DFT results

DFT-PBEsol run on B2 ScAl finished: near-Fermi-level density of states (DOS, window half-width ≈ 0.4 eV) = 0.505 states/eV per atom, Hill-averaged shear modulus GH = 45.29 GPa, VRH-averaged elastic modulus E = 114.7 GPa, C11 = 99.36 GPa, C12 = 73.11 GPa, C44 = 96.77 GPa
DFT (LDA) run on CrAu5 [No. 65], -0.75% (001) biaxial strain finished: near-Fermi-level density of states (DOS, window half-width ≈ 0.4 eV) = 0.460 states/eV per atom, largest local magnetic moment (spin contribution) = 3.561 μ_B